| Compound | Symmetry | Functional | Remark | Energy of mixing from MnFe3 and MnCo3 in the R-3m structure [meV/atom] |
|---|---|---|---|---|
| Mn2Fe5Co | #12 | GGA-PBE | doubtful: it includes the strain energy of another functional's geometry | -8.272 |